Calculated properties

| Formula | Symmetry | Theory | Remark | Heat of formation [eV per atom] |
|---|---|---|---|---|
| monoclinic SrNa₂SiS₃Se | Cm | DFT (r2SCAN) | - | -1.48 |
| La3Y2LuSb3P3 | Cm | DFT (PBEsol) | - | -1.37 |
| trigonal Hf₂W₃VC₆ | P3m1 | DFT (PBEsol) | - | -0.36 |
| hexagonal Ba₃Y | P-6m2 | hybrid DFT (HSE06) | - | 0.22 |
| LaHfN2 | R-3m | DFT (LDA) | - | -1.98 |
| ZnHfN2 | R-3m | RPA@r²SCAN | - | -1.04 |
| monoclinic Al₂Ir | C2/m | hybrid DFT (HSE06) | doubtful: it includes the strain energy of another functional's geometry | -0.67 |
| triclinic KBr₃ | P-1 | r²SCAN+SOC | - | -1.14 |
| Rb3K2AgBi2 | R-3m | DFT (PBEsol) | - | -0.35 |
| monoclinic Lu₃HfPd₄ | Cm | DFT (r2SCAN) | - | -0.88 |
| trigonal Hf₆CO₂ | P-31m | MS1 | doubtful: it includes the strain energy of another functional's geometry | -1.38 |
| trigonal Hf₂Mo₃VC₆ | P3m1 | AM05 | doubtful: it includes the strain energy of another functional's geometry | -0.37 |